Computed values

## W2Co3Si [P63/mmc], (10-11) surface, no spin
GGA-PBEsol results
surface energy: 3.4 J/m2

## vacancy-ordered double perovskite Cs<sub>2</sub>PtI<sub>6</sub>(111) surface
r²SCAN results
ionization energy: 5.7 eV

## Pr<sub>2</sub>NiZn [P2<sub>1</sub>/m, monoclinic]
r²SCAN results
bulk modulus: 49 GPa

## Sc<sub>3</sub>In(AsO<sub>4</sub>)<sub>4</sub> [P-4m2, tetragonal], neutral V<sub>O</sub> center
r²SCAN results
change of the net moment by a vacancy: 0.00 μB